DFT results

Compound	Space group	System	Functional	Remark	Result
CaF2	No. 225	Au in an interstitial position (Au_i)	HSE06	a lower state may be missing; the guest may have taken a host atom's site; spin-orbit coupling matters here, and is left out; less sure for a partly filled d or f shell; the host's gap may be too narrow; this method missed its lab check	transition level above valence band (+2/+1) 2.34 eV; transition level below conduction band (+2/+1) 7.10 eV; transition level above valence band (+1/-1) 5.85 eV; transition level below conduction band (+1/-1) 3.59 eV
Fe on B's site in free-standing monolayer h-BN	-	-	rev-vdW-DF2	such values missed their lab check	transition level above valence band (+1/0) 0.17 eV; transition level relative to the vacuum level (+1/0) -5.80 eV; transition level above valence band (0/-1) 3.04 eV; transition level relative to the vacuum level (0/-1) -2.94 eV
GaAlSb2	P-4m2	Ge on Ga's site, an ordered alloy	DD-RSH-CAM	not converged with the cell's size; spin-orbit coupling matters here, and is left out; this method missed its lab check	transition level above valence band (+1/0) 1.08 eV; transition level below conduction band (+1/0) 0.08 eV
YAG (Y3Al5O12)	Ia-3d	Ag on Y's site	HSE06	less sure for a partly filled d or f shell; the host's gap may be too narrow	transition level above valence band (0/-1) 1.50 eV; transition level below conduction band (0/-1) 4.79 eV; transition level above valence band (-1/-2) 2.78 eV; transition level below conduction band (-1/-2) 3.50 eV
wurtzite GaN	-	complex of a S dopant on a N site and a F dopant on a N site (SN–FN), spin-polarized, total moment 0 μB at charge state +3 and 1 μB at charge state +2, not the lowest-energy structure but a metastable one at charge state +3	r²SCAN	one charge is never the lowest (negative U); the pair isn't bound at some charges; this method missed its lab check	transition level above valence band (+3/+2) 1.49 eV; transition level below conduction band (+3/+2) 0.88 eV
CH group replacing one Se atom in a suspended 1T-ZrSe2 monolayer	-	-	rev-vdW-DF2	such values missed their lab check	transition level above valence band (+1/-1) -0.19 eV; transition level below conduction band (+1/-1) 0.64 eV; transition level relative to the vacuum level (+1/-1) -5.95 eV
4H-SiC	-	complex of a Si vacancy and a Cl dopant on a C site (VSi–ClC), at the h site of C and the k site of Si, spin moment 2 μB in charge state +1 and 1 μB in charge state 0	r²SCAN	the spin is unsure; this method missed its lab check	transition level above valence band (+1/0) 1.15 eV; transition level below conduction band (+1/0) 1.46 eV
InGaZnO4	No. 10	complex of a Ga vacancy and a Si dopant on a Ga site (VGa–SiGa), cation-ordered structure, total magnetic moment 1 μB for q = -1 and 0 μB for q = -2, metastable configuration at q = -1	HSE06	one charge is never the lowest (negative U)	transition level above valence band (-1/-2) 1.36 eV; transition level below conduction band (-1/-2) 1.66 eV
wurtzite AlN	-	complex of an Al vacancy and a Ca dopant on an Al site (VAl–CaAl), overall spin moment 0 μB when the defect charge is 0, 1 μB when it is -1	r²SCAN	the spin is unsure; this method missed its lab check	transition level above valence band (0/-1) 1.44 eV; transition level below conduction band (0/-1) 3.47 eV
zircon-type ZrSiO4	-	complex of an Y dopant on a Zr site and an Y dopant on a Zr site (YZr–YZr), lowest-energy configuration for each charge state	DD-r²SCAN	the spin is unsure; not checked against measurements	transition level above valence band (0/-1) 1.20 eV; pressure coefficient of the transition level's height above the valence band (0/-1) -3 meV/GPa; pressure coefficient of the transition level's depth below the conduction band (0/-1) 30 meV/GPa
monoclinic HfO2	P21/c	Ca on Hf's site next to W on Hf's site, in its lowest form at each charge	HSE06	not checked against measurements	transition level above valence band (-1/-2) 3.99 eV; pressure coefficient of the transition level's height above the valence band (-1/-2) 17 meV/GPa; pressure coefficient of the transition level's depth below the conduction band (-1/-2) -16 meV/GPa
rhombohedral LaAlO3	R-3c	Pd on Al's site	DD-RSH-CAM	less sure for a partly filled d or f shell; r2SCAN misplaces the host's 4f levels; a charge may not be stable; the host's gap may be too wide	transition level above valence band (+1/0) 3.04 eV; transition level below conduction band (+1/0) 3.37 eV; transition level above valence band (0/-1) 3.26 eV; transition level below conduction band (0/-1) 3.16 eV